Simulation summary

| Formula | Symmetry | Method | Result |
|---|---|---|---|
| CaMgAg₂ | R3̄m, #166 | r²SCAN | size of the Mg NMR quadrupolar coupling CQ 8.43 MHz; highest-frequency Mg NQR line 2.53 MHz; zz component of the Ag electric-field-gradient tensor in its principal axis system 5.49 ×10²¹ V/m²; ηQ(Ag) 0.00 |
| Sr₂BiGeSe₅ | Cmc2₁, #36 | r2SCAN+rVV10 | size of the Ge NMR quadrupolar coupling CQ 30.4 MHz; highest-frequency Ge NQR line 4.94 MHz |
| GdNiAl₄ | Cmcm, #63 | r²SCAN | size of the Ni NMR quadrupolar coupling CQ 6.86 MHz; highest-frequency Ni NQR line 3.91 MHz |
| theta-CuAl₂ | I4/mcm, #140 | r²SCAN | size of the Al NMR quadrupolar coupling CQ 2.98 MHz; highest-frequency Al NQR line 0.887 MHz |